DFT results

| crystal | space group | system | functional | remark | isotropic component of the phosphorus-31 hyperfine tensor [MHz] | anisotropic part of the ³¹P hyperfine tensor, (A∥ − a_iso)/2 [MHz] |
|---|---|---|---|---|---|---|
| 3C-GaP | - | Pt_Ga, charge +1, spin 1, about Cs symmetry, nucleus: P with 4 Ga at 2.36 to 2.37 Å, 5.93 Å from the atom with the most spin, mean of 3 alike | PBEsol on HSE06 geometries | the ground state is unsure; the isotropic part lacks core polarization; in a test radical the isotropic part was over 25% off the all-electron value | 23.0 | 4.76 |
| zinc-blende InP | F-43m | Mn_In, charge -1, spin 5/2, about Td symmetry, nucleus: P with 4 In at 2.56 Å, 10.55 Å from the atom with the most spin, mean of 12 alike | r2SCAN on HSE06 geometries | the isotropic part lacks core polarization | 0.97 | 0.08 |